Calculated properties

At the a mean-field microkinetic model on rev-vdW-DF2 (worse than guessing on published processes) level, thermal ALD of Cu on Cu(111) from [CuCl]3, then NH3 (doses: 10 Pa for 2 s then 100 Pa for 10 s, with 5 s purges) (remark: this model missed its lab check; growth may be false or begin too cold, as the functionals may put it too far downhill; self-limited growth) shows a net Cu growth per cycle (400 °C) of 0.76 atoms/nm².